Computed values

| Crystal | Case | Theory | Remark | Core-level O 1s binding-energy shift (relative to O bonded to H and C in gaseous EtOH) [eV] | Initial-state part of the O 1s shift (relative to O bonded to H and C in gaseous EtOH) [eV] | Final-state (screening) part of the O 1s shift (relative to O bonded to H and C in gaseous EtOH) [eV] |
|---|---|---|---|---|---|---|
| amorphous InGaZnO4 with 6.9 OH per nm² | O atom (bonded to H and C, and to Ga of the surface; donating an H bond to O) of intact adsorbed EtOH, coverage 0.86 per nm² | r2SCAN ΔSCF on r2SCAN+rVV10 geometries | not checked against measurements; one small patch, and a learned potential made the glass; the surface is metastable, as it has a lower form | -1.26 | 0.76 | -2.02 |